Task: estimate the r2SCAN on r2SCAN+rVV10 geometries result for an N atom (bonded to 2 C and Hf, and to Pd of the surface; one of 3 alike) of intact adsorbed HfCp(NMe2)3 on clean (111) surface of palladium (adsorbed at a surface density of 0.95 × 10¹⁴ per cm²).
Answer: net Bader charge of the nitrogen atom in the ground state -1.18 e, Bader charge on N in the core-hole state, including the charge of the hole -1.18 e and adsorbate Bader electron gain in the core-hole state (overstates charge transfer) 0.67